- ZnO (space group Pbca): HSE06 calculated smallest valence-to-conduction band gap at the same k-point 2.533 eV [measured: ZnO (wurtzite, P63mc): band gap 3.37 eV (bulk)]
- (001) monazite-type strontium selenate surface, 10.4 Å film: MACE-MPA-0 (machine-learned potential) γ_surf 0.41 J/m2
- TaIrZn2 (space group F-43m), (110) surface, 13.1 Å film: r2SCAN mean NN distance 2.608 Å, separation of the film's two opposite outermost atomic planes 12.46 Å, shortest interatomic distance d_min 2.521 Å
- Nb8CN4 (space group P4/mmm): optB88-vdW ΔE_f -0.97 eV atom⁻¹
- (010) PbAg2Br4 surface (space group C2/m), 11.2 Å film: r2SCAN IP 6.10 eV
- Al7Ni2Co3Pt2 (space group P2/m): PBEsol ΔE_f -0.72 eV atom⁻¹
- Ga2ZnY9 (space group Cmmm): PET-MAD-S 1.6 (machine-learned potential) transverse sound velocity v_t of the polycrystalline aggregate 2.320 km/s, Debye temperature from elastic constants 252.2 K
- (110) Mo3Ti surface (space group Fm-3m), 8.8 Å film: LDA density of states within about 0.2 eV of the Fermi energy 0.993 states/eV per atom
- Bi4Ga4CdS (space group Cm), Hg replacing Ga (site 4 of 4), 1 in 12: PBEsol cell length a 7.651 Å, b-axis length 4.425 Å, c-axis lattice parameter 18.25 Å, average distance from the dopant site to its 4 nearest neighbors 2.815 Å, ΔV_atom/V_atom 0.718 %
- CuCs2BrCl6 (space group I4/mmm), Se replacing Br, 1 in 4: HSE06 (remark: doubtful: it includes the strain energy of another functional's geometry) energy of substitution 0.04 eV
- ordered Cd0.5Hg0.5S0.5Se0.5 (space group Cm), neutral S vacancy (site 2 of 4), 32-atom cell: HSE06 mean radial displacement of the defect's first coordination shell (positive outward) -0.104 Å, maximum host-atom displacement 1.320 Å
- La2FeAlO6 (space group C2/m), N substituting for O (5-fold site), 16.7% N: PBEsol (remark: doubtful) calculated gap between the highest occupied and lowest unoccupied levels 0.027 eV
- GeSiC (space group Cm): PBEsol average volume per atom 14.1 Å^3/atom
- (001) Sn6Cu3Co surface (space group P21/c), 13.7 Å film: HSE06 WF 4.29 eV
- GdNbO4 (space group I41/a): N12 maximum site-projected spin moment 6.752 μB
- Pt3ZnMgSi (space group R3m): LDA (VWN) density of states within about 0.4 eV of the Fermi energy 0.254 states/eV per atom
- GaScY (space group P4/nmm): r2SCAN+D3(BJ)+SOC (remark: doubtful: it includes the strain energy of another functional's geometry) ΔE_f -0.56 eV atom⁻¹
- AlY4Se2 (space group P21/m), neutral Al vacancy, 28-atom cell, from the pure elements: HSE06 (remark: doubtful: it includes the strain energy of another functional's geometry) formation enthalpy 1.82 eV
- ordered Hg0.5Zn0.5S, (100) film, about 10 Å thick (on the ordered crystal's own axes), with Se for the outermost S: r2SCAN E_vac − E_CBM 4.30 eV
- (11-20) Sn3P4 surface (space group R-3m), 10.2 Å film: r2SCAN+D3(BJ)-ATM density of states within about 0.2 eV of the Fermi energy 0.222 states/eV per atom
- NiV2F12 (space group P-1), sheet, 1 layer: HSE06 IP 9.97 eV
- molybdenum, (001) film, about 8 Å thick: vdW-DF3-opt2 density of states within about 0.2 eV of the Fermi energy 0.899 states/eV per atom
- BaIr (space group R-3m), (11-20) surface, 6.5 Å film: LDA density of states within about 0.2 eV of the Fermi energy 1.001 states/eV per atom, maximum site-projected spin moment 0.000 μB
- Mg2YSnN (space group P4/mmm), neutral Sn-on-Y antisite, 30-atom cell: HSE06 density of states within about 0.4 eV of the Fermi energy 0.130 states/eV per atom
- (001) MoMg3N3 surface (space group Cmcm), 11.1 Å film: HSE06 density of states within about 0.2 eV of the Fermi energy 0.163 states/eV per atom
- NbMoS4 (space group Cm): r2SCAN+D3(BJ) average volume per atom 18.4 Å^3/atom
- In2IrSr (space group Cmcm), Ba replacing Sr, 1 in 8: PET-MAD-S 1.6 (machine-learned potential) energy of substitution 0.20 eV
- AlB2-type tantalum diboride, Al replacing Ta, 5.56% Al: vdW-DF2 density of states within about 0.4 eV of the Fermi energy 0.358 states/eV per atom
- Ra2AsI (space group R-3m): OFR2 (remark: doubtful) hole eff. mass (directional harmonic avg.) 1.440 m_0
- K2TeBr4I2 (space group C2/m): HSE06 average volume per atom 39.5 Å^3/atom
- HfTiSnSe3S3 (space group Cm): PET-OMat-S+D3(BJ) (machine-learned potential) bulk modulus K 38 GPa
- Nb3S4 (space group P63/m): AM05 density of states within about 0.4 eV of the Fermi energy 0.442 states/eV per atom